First-principles data

Q: What does LDA give for a neutral Zr vacancy in SrZrAs2 (R-3m) (28-atom cell)?
A: The mean density of states in a window of roughly ±0.4 eV centred on E_F is 0.413 states/eV per atom.

Q: What does PBE give for the (1 1 1) facet of vacancy-ordered double perovskite K2PtBr6 (18.3 Å thick film)?
A: The conduction band minimum below the vacuum level is 5.0 eV.

Q: What does WC give for the (1 1 0) facet of CsCl-type LiHg (Pm-3m, #221) (4.6 Å thick film)?
A: The mean density of states in a window of roughly ±0.2 eV centred on E_F is 0.569 states/eV per atom.

Q: What does PBEsol give for a (101) film of GeO2 (about 7 Å thick, with S for the outermost O)?
A: The mean nearest-neighbour (NN) spacing is 1.948 Å, the thickness excluding van der Waals radii is 7.549 Å and the distance from a substituent to the closest unsubstituted atom of the slab is 2.207 Å.

Q: What does LDA give for the (001) surface of Ta2O5 (C2/m) (3.4 Å film)?
A: The mean nearest-neighbour (NN) spacing is 1.937 Å, the geometric slab thickness excluding atomic radii is 2.464 Å and the shortest interatomic distance is 1.907 Å.

Q: What does PET-OMat-S (machine-learned potential) give for a neutral As vacancy (site 4 of 6) in ordered Ga0.5Al0.5As (P3m1, #156) (pure-element reservoirs, 48-atom supercell)?
A: The E_f is 3.5 eV.

Task: estimate the r2SCAN result for a neutral O interstitial in C54 TiGe2 (Fddd) (36-atom cell).
Answer: largest displacement of a host atom 0.350 Å

Task: estimate the PBE result for the (11-20) facet of lithium scandium sulfide (LiScS2) (R-3m, #166) (5.5 Å thick film).
Answer: calculated minimum direct band gap 1.040 eV

Q: What does PBEsol give for Sn substituting for Al in scandium gallium aluminum oxide (ScGa2AlO6) (R3, #146) (site fraction 1/4)?
A: The a-axis length is 5.080 Å, the c lattice constant is 13.75 Å, the average of the 6 shortest interatomic distances from the doping site is 2.130 Å and the volume change per atom is 4.279 %.

Task: estimate the SevenNet-l3i5 (machine-learned potential) result for Hf1 Ni1 Pt5 Si8 V1 (Pm, #6).
Answer: atomic volume 15 Å3/atom

Task: estimate the MEAM (force field) result for the (110) surface of TiCo (Pm-3m) (16.6 Å film).
Answer: γ_surf 2.8 J m-2

Task: estimate the PW91 result for ordered Hf0.2Zr0.4Ti0.4N (R3m, #160) (remark: doubtful: it includes the strain energy of another functional's geometry).
Answer: formation enthalpy -2.0 eV/atom